Computed values

Within DFT-r2SCAN, the point defect Cu(Fe) in FeB2O4 (C2/c, no. 15) (1/4 substitution) (remark: not the ground state) is found to have a total magnetic moment per cell of 13 Bohr magnetons and a largest local magnetic moment (spin contribution) of 3.725 Bohr magnetons.
Within DFT-r2SCAN, the point defect Sb(Te) (site 1 of 3) in WMoSTe3 (Cm, no. 8) (1/12 substitution) (remark: doubtful: the moment doesn't fit the electron count, so bands are partly filled on this k-mesh) is found to have a total magnetic moment per cell of 0.566 Bohr magnetons and a largest local magnetic moment (spin contribution) of 0.107 Bohr magnetons.
Within DFT-PBEsol, the point defect F(O) (site 2 of 3) in Cs2LiMnO4 (Cmc21, no. 36) (1/16 substitution) is found to have a total magnetic moment per cell of 9 Bohr magnetons and a largest local magnetic moment (spin contribution) of 2.180 Bohr magnetons.
Within r²SCAN+D3(BJ)-ATM, the point defect Be(Sn) in LiNbO3-type zinc metastannate (1/8 substitution) is found to have a total magnetic moment per cell of 2 Bohr magnetons and a largest local magnetic moment (spin contribution) of 0.318 Bohr magnetons.
Within DFT-PBEsol, the point defect V(Sc)[0] (next to 4 Co, 6 Sc and 4 Zn) in Sc3CoZn2 (P4/mmm, no. 123) (calculated in a cell of 24 atoms) (remark: doubtful) is found to have a total magnetic moment per cell of 0.000 Bohr magnetons.
Within DFT-r2SCAN, the point defect As(Cd) in CdCN2 (cadmium cyanamide) (R-3m, no. 166) (1/8 substitution) (remark: doubtful: the moment doesn't fit the electron count, so bands are partly filled on this k-mesh) is found to have a total magnetic moment per cell of 0.850 Bohr magnetons and a largest local magnetic moment (spin contribution) of 0.277 Bohr magnetons.
Within TM, the point defect Li(C) in 3R graphite (carbon) (1/64 substitution) (remark: doubtful: the cell's symmetry or starting geometry may have kept it from a lower structure) is found to have a total magnetic moment per cell of 2.945 Bohr magnetons and a largest local magnetic moment (spin contribution) of 0.421 Bohr magnetons.
In substituting for W (6-fold site) in a sheet of WSTe (1 in 12) was studied in DFT-PBEsol (remark: doubtful), where its total magnetic moment per cell equals 0.498 Bohr magnetons and its largest local magnetic moment (spin contribution) equals 0.078 Bohr magnetons.
Sn substituting for Al in LiCd2AlSe4 (I-4) (1 in 5) was studied in r²SCAN+rVV10, where its total magnetic moment per cell equals 0.932 Bohr magnetons and its largest local magnetic moment (spin contribution) equals 0.160 Bohr magnetons.
The point defect Cu(Pd) (site 3 of 5) in MnPd14Au (P4/mmm, no. 123) (1/28 substitution) was studied in DFT-HSE06 (remark: doubtful), where its total magnetic moment per cell equals 18.29 Bohr magnetons.
Within r²SCAN+D3(BJ)-ATM, the point defect Hf(V) in wolframite-type indium vanadate (1/4 substitution) is found to have a total magnetic moment per cell of 1 Bohr magnetons and a largest local magnetic moment (spin contribution) of 0.415 Bohr magnetons.
The point defect V(F)[0] (site 3 of 4) in TlInTiF6 (Cm, no. 8) (calculated in a cell of 36 atoms) was studied in DFT-r2SCAN, where its total magnetic moment per cell equals 1 Bohr magnetons and its largest local magnetic moment (spin contribution) equals 0.541 Bohr magnetons.
Within r²SCAN+rVV10, the point defect Zn(W) in tetragonal tungstic oxide (P4/ncc, no. 130) (1/8 substitution) is found to have a total magnetic moment per cell of 3.961 Bohr magnetons and a largest local magnetic moment (spin contribution) of 1.104 Bohr magnetons.
A neutral Ti vacancy (site 1 of 2) in Ti2SnPtS8 (P3m1) (36-atom cell) was studied in DFT (LDA) (remark: doubtful: the moment doesn't fit the electron count, so bands are partly filled on this k-mesh), where its total magnetic moment per cell equals 0.623 Bohr magnetons and its largest local magnetic moment (spin contribution) equals 0.064 Bohr magnetons.
The point defect F(O) (site 3 of 3) in Li3ScB2O6 (P21/c, no. 14) (1/24 substitution) was studied in DFT (LDA), where its total magnetic moment per cell equals 0.967 Bohr magnetons and its largest local magnetic moment (spin contribution) equals 0.348 Bohr magnetons.
Within DFT-PBEsol, the point defect Ag(Zn) (site 1 of 2) in Mg3Cd2Zn2O7 (Cm, no. 8) (1/6 substitution) is found to have a total magnetic moment per cell of 1 Bohr magnetons and a largest local magnetic moment (spin contribution) of 0.287 Bohr magnetons.